OH-terminated β-Ga2O3(010) with 5.8 terminal and 5.8 bridging hydroxyls per nm², surface O atom (bonded to H and Ga, and to Al of the adsorbate; 0.1 Å below the adsorbate-free surface's top heavy atom; one of 2 alike) beside the adsorbed product of the step O-H* + AlMe3 → O-AlMe2* + CH4, coverage 0.73 per nm² by r²SCAN+rVV10 (remark: the product may have lower forms) → bond distance R(O–H) 0.96 Å, bond distance R(O–Ga) 1.87 Å, O–Al bond length to the adsorbate 2.00 Å
single Sb-for-Ti substitution 1.3 Å deep in the Si-terminated C49-TiSi2(021) slab, axes a < c < b, Sb relaxes off the site by r²SCAN+rVV10 on rescaled rev-vdW-DF2 geometries (remark: the same calculation in rev-vdW-DF2 missed its lab check on pure metals; the real surface would probably be partly covered by its own adatoms; reference state: metastable, as a structure with a displaced host atom lies over 1 eV lower) → E_seg (vs. equivalent site 4.5 Å deep, negative when this site is preferred) -3.61 eV
cubic NiAl (Pm-3m, No. 221), C atoms dispersed at random in the lattice interstices, 2.8 per 100 lattice sites, begun on the site that a DFT search chose by LDA on PBEsol geometries (remark: the interstitials may not be on their most stable site; many interstitials left their starting site) → per-interstitial energy change for a start instead from the site picked by a machine-learned interatomic potential 0.00 eV
(101) surface of α-cristobalite SiO2 with 4.9 Q³ silanols/nm², band of the scissor of CH2 bonded to C and N (mixed with the scissor of CH2 bonded to two C; 3 modes per cell) at the reacting site after the step O-H* + SiMe3(NC4H8) → O-SiMe2(NC4H8)* + CH4, 1.6 nm² cell by r²SCAN+rVV10 (remark: such values missed their lab check in r2SCAN+rVV10; the product may have lower forms) → minimum harmonic wavenumber among the band's modes 1489 cm^-1, highest harmonic frequency in the band 1508 cm^-1